DFT results

## Sc₂S₃ (R3̄c), (112̄0) biaxial strain, ε = -0.8%
HSE06 results
theoretical Eg: 2.54 eV
experimental value: unstrained Sc2S3 (Fddd): band gap 2.78 eV

## Al₂S₂Se (I4₁md)
revM06 results
theoretical Eg: 5.48 eV

## BeZn₂SeTe₂ (Imm2)
DD-RSH-CAM results
theoretical Eg: 2.74 eV

## Cs₂NaLuI₆ (Fm3̄m)
PBEsol results
theoretical Eg: 3.31 eV

## Ta₄NiCo (I422)
HSE06 results
theoretical Eg: 0.00 eV

## MgCdO₂ (R3̄m), +2% equibiaxial strain in (0001), other strain components zero
rev-vdW-DF2 results
theoretical Eg: 1.21 eV

## Mg₅OTe₄ (I4̄m2)
r2SCAN50 results
theoretical Eg: 5.51 eV

## Sr₂STe (R3̄m)
HSE06 results
theoretical Eg: 2.43 eV

## Ca₂Y₂AgAuTe₆ (Amm2), (001) biaxial strain, ε = -2%
HLE16 results
theoretical Eg: 1.10 eV

## Rb₄Au₂HCl (P2/m)
HSE06 results
theoretical Eg: 3.12 eV

## Sn₂Ge₂Se₃Te (Pm), +4.5% strain along [010], no Poisson relaxation
DD-RSH-CAM results
theoretical Eg: 1.06 eV

## HfTiIr₂Zn₂Ga₂ (P4̄m2)
LDA results
theoretical Eg: 0.00 eV

## TaNb3Mo4 (Pmmm), -0.8% uniaxial strain along [010]
HSE06 results
theoretical Eg: 0.00 eV

## paramontroseite VO2 (Pnma), +2.4% biaxial strain in the (010) plane, other dimensions held
HSE06 results
remark: doubtful
theoretical Eg: 1.18 eV
experimental value: unstrained VO2 (monoclinic M1, P21/c): band gap 0.7 eV (approximate, insulating phase below 68 C)

## RaBe₂P₂ (I4/mmm)
DD-r2SCANH results
remark: doubtful: the step to a band edge, which was taken from another method's bands, may not hold here
theoretical Eg: 1.18 eV

## MnFe (Cmmm)
PBEsol results
remark: doubtful
theoretical Eg: 0.00 eV